First-principles data

grain boundary diffusion of Ta in bcc Mo along the Σ5(210)[001] symmetric tilt boundary | RPBE (remark: the same calculation in r2SCAN missed its lab check; may depend on the cell's width) | excess energy of the Ta_Mo–V_Mo defect complex over the most favorable Ta state there 0.43 eV